Computed values

Formula  System  Theory  Remark  ¹⁷O quadrupole coupling C_Q (eQV_zz/h) [MHz]  Asymmetry ηQ of the quadrupole coupling tensor
amorphous InGaZnO4 quenched at 3 K/ps  O atom (of a hydroxyl; neighbours Ga at 1.87 Å (which has 4 O), Zn at 2.01 Å (4 O); H at 0.969 Å; 0.97 Å from the defect) at interstitial H (charge -1; as a hydroxyl; nearest metals Ga at 2.4 Å, Zn at 2.5 Å, Zn at 2.9 Å, Zn at 2.9 Å and Ga at 3.1 Å)  HSE06 on r²SCAN geometries  such values missed their lab check; a learned potential made the glass; metals trap two of the electrons, and in HSE06 such forms are almost never as stable as charge +1  -7.05  0.77